Compound & Case & Method & Remark & Result \\
\hline
Ar at the Σ5 (001) twist grain boundary in bcc Mo & areal solute density 1/0.99 nm⁻² & r2SCAN & this method missed its lab check & E$_{seg}$,min (from a bulk Mo substitutional site, negative if bound) -1.91 eV \\
Ag solute at the Mo(110)∥BLG coincidence-lattice interface & one solute atom in 1.12 nm², cells matched 16:22 at the surfaces, in-plane twist 6.2°, graphene strains -0.1% and -2.6% & r2SCAN+rVV10 & not checked against measurements; an idealized interface, with no sites tried inside the graphene & E$_{seg}$,min (from a bulk Mo substitutional site, negative if bound) -1.39 eV \\
Ag at the coincidence-site interface joining Mo(110) to TiN(001) & substitution at the most compressed Mo site, coverage one solute per 0.84 nm², 12 and 10 surface cells matched, relative rotation 26.2°, TiN strained -1.9% and -4.1% & r2SCAN & not checked against measurements; an idealized interface, with no sites tried inside the TiN & impurity segregation energy with respect to the substitutional position in bulk Mo (negative = attractive) -0.25 eV \\